Formula	Space group	Theory	Result
HfMoN₂	P6̄m2	PBEsol	C13 175.5 GPa; C33 661.5 GPa; C44 193.8 GPa; ν (Hill average) 0.241; polycrystalline P-wave velocity 6.995 km/s; S-wave velocity of the polycrystalline material 4.086 km/s
Mn₃CdGe₂	P6/mmm	r2SCAN	C13 49.10 GPa; C33 153.7 GPa; C44 57.22 GPa; largest local magnetic moment (spin contribution) 3.293 μ_B; ν (Hill average) 0.249; polycrystalline P-wave velocity 4.412 km/s
PdNi₇	P4/mmm	PBEsol	C13 185.8 GPa; C33 291.2 GPa; C44 139.8 GPa; largest local magnetic moment (spin contribution) 0.692 μ_B; ν (Hill average) 0.307
MgCuP	P6₃mc	PBEsol	C13 59.20 GPa; C33 113.8 GPa; C44 51.03 GPa; ν (Hill average) 0.303; polycrystalline P-wave velocity 5.880 km/s; S-wave velocity of the polycrystalline material 3.128 km/s
Ag2CdSiS4	I-42m	PBEsol	C13 60.40 GPa; C33 85.65 GPa; C44 23.31 GPa; ν (Hill average) 0.378; polycrystalline P-wave velocity 4.474 km/s; S-wave velocity of the polycrystalline material 1.981 km/s
TaNiAl₂	P4/mmm	PBEsol	C13 132.1 GPa; C33 223.6 GPa; C44 124.8 GPa; ν (Hill average) 0.282; polycrystalline P-wave velocity 5.726 km/s; S-wave velocity of the polycrystalline material 3.155 km/s
IrCo₁₁	P6̄m2	PBEsol	C13 128.9 GPa; C33 447.7 GPa; C44 109.6 GPa; largest local magnetic moment (spin contribution) 1.667 μ_B; ν (Hill average) 0.285
Ta₃Mo₂Fe	P4/mmm	PBEsol	C13 156.6 GPa; C33 415.3 GPa; C44 64.36 GPa; largest local magnetic moment (spin contribution) 0.956 μ_B; ν (Hill average) 0.343; polycrystalline P-wave velocity 5.032 km/s